{"formula": "Ibam SiSe2 (010)/Pnma MoO3 (100)", "xc": "r2SCAN+rVV10 with HSE06 band edges", "band offset VBM(SiSe2) − VBM(MoO3) [eV]": 2.56, "band offset CBM(SiSe2) − CBM(MoO3) [eV]": 2.02}